Calculated properties

With r2SCAN, we obtain for Na4Pu3MoN8 (Cm, no. 8) an other spins edge below the valence band top of 0.71 eV and an other spins edge above the conduction band bottom of 0.90 eV.